First-principles data

Within LDA, CuAlBr4 (space group I-4) (remark: doubtful) is found to have an orientationally averaged effective hole mass (harmonic average) of 2.403 m₀. NaScCuAgCl$_{6}$ (space group R3) was studied in HSEsol+SOC, where its orientationally averaged effective hole mass (harmonic average) equals 3.096 m₀, its Voigt–Reuss–Hill shear modulus equals 10.97 GPa, its aggregate Young's modulus Y (VRH) equals 29.52 GPa, its elastic stiffness constant C$_{11}$ equals 50.58 GPa, its elastic stiffness constant C$_{12}$ equals 26.27 GPa and its elastic stiffness constant C$_{13}$ equals 23.23 GPa. ordered Sn$_{0.6}$Ge$_{0.4}$S$_{2}$ (space group P$\bar{3}$m1) was studied in SOGGA, where its orientationally averaged effective hole mass (harmonic average) equals 1.301 m₀. Zn$_{3}$Al$_{3}$SbAs$_{2}$Se$_{3}$ (space group Cm) was studied in LDA, where its orientationally averaged effective hole mass (harmonic average) equals 0.237 m₀ and its ΔE$_{mix}$ vs. R3m ZnAlAsSe and R3m ZnAlSbSe equals 1.351 meV atom⁻¹.